Q: What does PBEsol give for ordered K0.5Na0.5AlGe [P4mm]?
A: The formation energy is -0.19 eV per atom.

Task: estimate the MACE-MPA-0 (machine-learned potential) result for BiCaNaO6Ti [F-43m].
Answer: formation energy -2.15 eV per atom

Q: What does AM05 give for CrOsRu4Ta6 [Immm] (remark: doubtful: it includes the strain energy of another functional's geometry)?
A: The formation energy is -0.27 eV per atom.

Task: estimate the MS-B86bl result for Al5CoCu3Ni [P4mm] (remark: doubtful: it includes the strain energy of another functional's geometry).
Answer: formation energy -0.43 eV per atom

Task: estimate the MACE-MPA-0 (machine-learned potential) result for HfPt2Y [P4/mmm].
Answer: formation energy -1.11 eV per atom

Q: What does MS1 give for Ti4AuAsP2 [P-6m2]?
A: The formation energy is -0.92 eV per atom.

Task: estimate the HSE06 result for Al3CoCu2LiScZr [Pm].
Answer: formation energy -0.27 eV per atom

Task: estimate the PBEsol result for CdCuO7Zn5 [R3m].
Answer: formation energy -1.24 eV per atom